First-principles data

Within finite-field PBEsol, those unreacted O-H bonds that were held in place (5 per cell) around the step O-MoO2Cl* + H2O → O-MoO2(OH)* + HCl (earlier: MoO2Cl2 binds at O-H and loses Cl as HCl) on ($\bar{1}$11) facet of monoclinic HfO$_{2}$ hydroxylated to 2.3 terminal and 2.3 bridging OH sites per nm² (1.3 nm² cell) (remark: not checked against measurements; the product may have lower forms; each bond is taken as a local mode) is found to have a post-reaction IR intensity summed over their stretching modes, with the field perpendicular to the surface of 97 km/mol.